Task: estimate the DFT (PBEsol) result for neutral copper on the gold site (12-fold site) in Au₈CuSn₂ (Immm, no. 71) (33-atom cell).
Answer: density of states within about 0.4 eV of the Fermi level 0.311 states/eV per atom

Task: estimate the r²SCAN+D3(BJ)-ATM result for a FrVTe₂(001) slab (C2/c, no. 15) (11.3 Å film) (remark: doubtful: it includes the strain energy of another functional's geometry).
Answer: surface energy 0.44 J/m²